## amorphous Si25.3Al9Y3.4O48.6N13.7
r2SCAN results
remark: a learned potential made the glass
εs: 7.00

## amorphous In17.5Ge8.7Sn6.5Zn5.3O62
r2SCAN results
remark: a learned potential made the glass
εs: 14.9

## amorphous Al65Na35 oxide
r2SCAN results
remark: a learned potential made the glass
εs: 7.22

## amorphous Al22.8La16.5Ba5.4O37.7N17.7
r2SCAN results
remark: a learned potential made the glass
εs: 17.3